Calculated properties

LiAlSiGeO<sub>6</sub> (space group P2), (010) biaxial strain, ε = +1%
functional: rigid-ion Morse (force field)
volume: 14.0 Å³/atom

Zr<sub>4</sub>NO (space group I4<sub>1</sub>md), -1% strain applied along the [001] axis
functional: r²SCAN
volume: 16.0 Å³/atom

Cd<sub>4</sub>MnS<sub>4</sub>Se (space group I-4), magnetic ordering: ferromagnetic
functional: r²SCAN
volume: 25.3 Å³/atom

LiCdBi (space group Cmcm)
functional: rev-vdW-DF2
volume: 23.9 Å³/atom